CuInF2Cl2 (No. 99) was studied in DFT (LDA) (remark: doubtful: it relaxed to a cell whose proportions differ from the given one's by over 8%), where its volume per atom equals 15 A^3/atom.
Zn2GeSiN4 (Pc) (-1.5% biaxial strain in the (010) plane) was studied in revPBE+D3(BJ), where its electron effective mass m* equals 0.28 m0.
Within HSE06@PBE, orthorhombic-I HfO2 is found to have a calculated energy band gap of 5.9 eV. As measured, HfO2 (amorphous) has a band gap of 5.7 eV (electron energy loss spectroscopy).
HfZr2TiO8 (No. 65) was studied in DFT-PBE (remark: without LO-TO splitting), where its highest-frequency Γ mode without LO–TO splitting equals 765 cm-1.